W (110), bare, reaction CH3S* + H2O → MeSH + OH* at a full inhibitor layer of methanethiol (bound by MeSH → CH3S* + ½ H2; 8.1 per nm²), lateral cell area: 1.48 nm² / r2SCAN+rVV10 (remark: other bonds change too) / d_TS(H–S) of the bond formed in the reaction 1.52 angstrom / O–H separation at the saddle point for the bond that breaks 1.35 angstrom / shorter of the two scissile sulfur–tungsten bond distances at the transition state 2.85 angstrom / sulfur–tungsten distance in the transition state for the longer of the two such bonds broken in the reaction 3.46 angstrom / lower bound on the imaginary frequency of the transition state 829 cm⁻¹ / ZPE correction to E_TS (reference: separated reactants) -0.04 eV
bare Cu(111), reaction HfCp(NMe2)3 → Hf(C5H5)(NMe2)2* + NMe2* (HfCp(NMe2)3 = (cyclopentadienyl)tris(dimethylamido)hafnium) at a full inhibitor layer of isopropanol (bound by iPrOH → C3H7O* + ½ H2; 3.4 per nm²), less one molecule per cell,, 1.48 nm² cell, gas at 10 Pa / transition-state theory on optB88-vdW//r2SCAN+rVV10 (remark: not checked against measurements; a lower path may exist; the inhibitors move aside, over an unknown barrier; with estimated vibrations) / log10 of the first-order rate constant for reaction of the adsorbed species, in s⁻¹, at 250 °C -14.2
amorphous SiO2 with 4.1 OH per nm², reaction [C7H5O2]* + MoCl5 → Cl* + [C7H5O2]MoCl4 at a full inhibitor layer of benzoic acid (bound by PhCOOH + OH* → C7H5O2* + H2O; 3.4 per nm²), 1.45 nm² cell / r2SCAN+rVV10 (remark: not checked against measurements; one patch of a glass that a learned potential made; the slab has a lower form) / transition-state energy referenced to the reactants at infinite separation 1.46 eV / ΔE‡ (from the adsorbed state) 2.18 eV / reaction energy to the adsorbed products, relative to the separated reactants -1.03 eV / reaction energy between isolated reactants and isolated products -0.07 eV
bare (100) face of TiN, MoCl5 adsorbed on a full inhibitor layer of 1,3-diisopropylimidazol-2-ylidene (bound by IiPr → C9H15N2* + ½ H2; 1.7 per nm²), less one molecule per cell,, lateral cell area: 1.78 nm² / rev-vdW-DF2//r2SCAN+rVV10 (remark: not checked against measurements; its electronic state is in doubt) / ΔE_ads for the molecularly adsorbed state (negative = stable) -5.81 eV
(-111) facet of monoclinic HfO2 bearing 2.3 terminal and 2.3 bridging hydroxyl (OH) groups per square nanometer, Mo(CO)6 adsorbed, in-plane cell area 1.31 nm², pressure of the gas 10 Pa / transition-state theory on HSE06-D3(BJ)//r2SCAN+rVV10 (remark: not checked against measurements) / log10 of the equilibrium fractional coverage by the intact molecule at 250 °C, ignoring reactions -5.1
bare Ru(0001), reaction Ru(tmm)(CO)3 → Ru(tmm)(CO)2* + CO* (Ru(tmm)(CO)3 = tricarbonyl(trimethylenemethane)ruthenium) at a full inhibitor layer of butanoic acid (bound by nPrCOOH → C4H7O2* + ½ H2; 6.3 per nm²), 1.57 nm² cell, gas at 10 Pa / transition-state theory on rev-vdW-DF2//r2SCAN+rVV10 (remark: not checked against measurements; a surface atom is drawn up, over an unknown barrier; from a constrained structure, not a true saddle; the inhibitors move aside, over an unknown barrier; the top may be a constrained point on the way into the layer; with estimated vibrations) / log10 of the first-order rate constant for reaction of the adsorbed species, in s⁻¹, at 250 °C -52.6
amorphous Si3N4, surface groups: 4.3 NH2/nm² + 4.3 NH/nm², reaction Ru(acac)2(CO)2 → Ru(acac)2(CO)* + CO (Ru(acac)2(CO)2 = bis(acetylacetonato)dicarbonylruthenium), lateral cell area: 2.33 nm² / r2SCAN+rVV10 (remark: not checked against measurements; its edge-sharing tetrahedra may be unusually reactive; one patch of a glass that a learned potential made; the slab has a lower form) / reaction energy to the adsorbed products, relative to the separated reactants -0.17 eV / reaction energy between isolated reactants and isolated products 0.08 eV / desorption energy E_des of the gas-phase product 0.26 eV